{"formula": "As1 Ca1 Ge1 Ru2", "sg": "I4mm, tetragonal", "case": "(100) in-plane biaxial strain of +1%", "xc": "HSE06", "calculated band gap [eV]": 0.00}
{"formula": "Pd2 Ti3", "sg": "I4/mmm, tetragonal", "xc": "HSE12s", "calculated band gap [eV]": 0.00}
{"formula": "VWCr2", "sg": "Fm-3m", "xc": "HSE06", "calculated band gap [eV]": 0.00}
{"formula": "B1 Co1 La1 N1", "sg": "P4/nmm, tetragonal", "xc": "r2SCAN+rVV10", "calculated band gap [eV]": 0.00}
{"formula": "HP3-SiS₂", "case": "+3.38% [110]/[001] shear strain", "xc": "HSE06", "calculated band gap [eV]": 4.23}
{"formula": "RhCdAuZn3", "sg": "I4/mmm", "xc": "HSE06", "calculated band gap [eV]": 0.00}
{"formula": "Hf2N2S", "sg": "P63/mmc", "xc": "HISS", "calculated band gap [eV]": 2.23}
{"formula": "Ni3Zn3Ge", "sg": "R-3m", "xc": "vdW-DF-C09", "calculated band gap [eV]": 0.00}
{"formula": "Al1 As2 Ga2 N1", "sg": "P3m1, trigonal", "case": "cell parameters taken from In₂AlNAs₂", "xc": "PBEsol", "calculated band gap [eV]": 0.00}
{"formula": "greenockite (CdS)", "case": "+2.25% [0001]/[1-100] shear strain", "xc": "HSE06", "calculated band gap [eV]": 1.97, "experiment": "unstrained CdS (wurtzite, P63mc): band gap = 2.42 eV (at Γ)"}
{"formula": "Ag2 Au1 Sn1", "sg": "P4/mmm, tetragonal", "xc": "HSE06", "calculated band gap [eV]": 0.00}
{"formula": "As4 Be1 Sn2 Zn1", "sg": "I-42m, tetragonal", "xc": "LMBJ", "calculated band gap [eV]": 0.70}
{"formula": "Ge1 Ta1 V1", "sg": "Fmmm, orthorhombic", "xc": "HSE06", "calculated band gap [eV]": 0.00}
{"formula": "BaPdSiGe2", "sg": "I4mm", "xc": "HSE06", "calculated band gap [eV]": 0.00}
{"formula": "ordered Hf₀.₅Zr₀.₅S₂", "sg": "P2/m, monoclinic", "xc": "vdW-DF", "calculated band gap [eV]": 1.11}
{"formula": "Br4 Cl2 In1 Sr2 Tl1", "sg": "Pm, monoclinic", "xc": "r2SCAN0", "calculated band gap [eV]": 4.57}
{"formula": "Au1 Mg1 Sb1", "sg": "F-43m, cubic", "case": "cell parameters taken from MgPtSb", "xc": "HSE06", "calculated band gap [eV]": 0.00}
{"formula": "C4 Hf1 Nb2 Ti1", "sg": "P2/m, monoclinic", "xc": "HSEsol", "calculated band gap [eV]": 0.00}
{"formula": "La3 S1 Te2", "sg": "P-3m1, trigonal", "case": "4 GPa", "xc": "PBEsol", "calculated band gap [eV]": 0.00}
{"formula": "Al4 In2 P3 Sb3", "sg": "P3m1, trigonal", "xc": "HSE06", "calculated band gap [eV]": 1.06}
{"formula": "ordered CoSn₁.₅Si₀.₅", "sg": "Pn-3m, cubic", "xc": "LDA", "calculated band gap [eV]": 0.00}
{"formula": "Fe1 Ni1 Se2", "sg": "P-4m2, tetragonal", "xc": "PBEsol+DMFT", "remark": "not the ground state", "calculated band gap [eV]": 0.00}
{"formula": "MgBe2P2", "sg": "P-3m1", "xc": "vdW-DF2", "calculated band gap [eV]": 0.91}
{"formula": "Cu1 Ga2 Li1 S4", "sg": "I-42m, tetragonal", "xc": "HSE06", "calculated band gap [eV]": 2.45}